compound & space group & system & method & E_vac − EF [eV] \\
\hline
Ru5V4Zr (110) surface & P4/mmm, No. 123 & 4.2 Å film & r²SCAN & 4.46 \\